Computed values

the reaction Ru(cymene)(chd)* → Ru(cyclo[C(C(CH3)2)CHCHC(CH3)CHCH])(chd)* + H* on Ru(0001) precovered with 5.0 O per nm², 1.59 nm² cell, chd: 1,3-cyclohexadiene, cymene: p-cymene
functional: harmonic transition-state theory on optB88-vdW//rev-vdW-DF2
remark: the same calculation in rev-vdW-DF2 missed its lab check on clean surfaces' barriers; any barrier to entering the layer is left out; may be too fast, as any rise to the separated fragments isn't counted
log10 of the reactive uptake coefficient at 300 °C, excluding site blocking by the layer: 0.0